crystal	system	method	remark	formation energy (against Al(s), HI(g) and H2(g)) [eV]	change in adsorption energy from the clean surface (positive if weaker) [eV]
adsorbed AlI2 on Al-terminated RuAl(100) carrying 20.5 pre-adsorbed O per nm²	slab cell with a surface area of 1.07 nm²	optB88-vdW//rev-vdW-DF2	the same calculation in rev-vdW-DF2 missed its lab check on clean surfaces; the surface itself rearranges; the layer rearranges into a lower form than its reference; may include a further rebuilding of the surface	-6.17	-2.62